| formula | functional | remark | result |
|---|---|---|---|
| melt-quenched amorphous Si–Zr–O–N (29.5 at.% Si, 9.8 at.% Zr, 24.9 at.% O and 35.8 at.% N) | r2SCAN+rVV10 | a learned potential made the glass | mass per unit volume 3.524 g/cm^3; Young's modulus (Y) 151 GPa; average cation CN 4.41; mean bond length ⟨d⟩ 1.851 angstrom; formation energy per atom (E_form) -1.92 eV per atom |
| melt-quenched amorphous Si–B–O–N (30.3 at.% Si, 11.2 at.% B, 21.1 at.% O and 37.5 at.% N) | r2SCAN+rVV10 | a learned potential made the glass | mass per unit volume 2.638 g/cm^3; Young's modulus (Y) 169 GPa; average cation CN 3.73; mean bond length ⟨d⟩ 1.647 angstrom; formation energy per atom (E_form) -1.60 eV per atom |
| amorphous Ta94Hf6 oxide | r2SCAN meta-GGA | a learned potential made the glass | static dielectric constant 20.2 |
| melt-quenched amorphous Sn–Al–Zr–Zn–O (21.9 at.% Sn, 8.8 at.% Al, 2.8 at.% Zr, 1.8 at.% Zn and 64.6 at.% O) | r2SCAN meta-GGA | a learned potential made the glass | static dielectric constant 13.7 |
| melt-quenched amorphous La–Hf–Ba–O–N (20.3 at.% La, 10.8 at.% Hf, 10.4 at.% Ba, 50.9 at.% O and 7.6 at.% N) | r2SCAN meta-GGA | a learned potential made the glass | static dielectric constant 20.3 |
| melt-quenched amorphous Ta–Al–Mg–Si–O (12 at.% Ta, 10.6 at.% Al, 6.7 at.% Mg, 6 at.% Si and 64.7 at.% O) | a learned potential | - | density (d) 4.756 g/cm^3; atom density 74.84 atoms/nm³; average cation coordination 4.818 |
| melt-quenched amorphous GeAsSe (atomic ratio Ge:As:Se = 13:31:56) | r2SCAN+rVV10 | a learned potential made the glass | mass per unit volume 4.327 g/cm^3; Young's modulus (Y) 16.3 GPa; CN_avg 2.58; mean bond length ⟨d⟩ 2.418 angstrom; formation energy per atom (E_form) -0.0933 eV per atom |
| melt-quenched amorphous GeAsSbTeSe (atomic ratio Ge:As:Sb:Te:Se = 11.5:24:15:37.1:12.4) | HSE06 hybrid DFT | a learned potential made the glass | theoretical band gap excluding tail states 1.43 eV |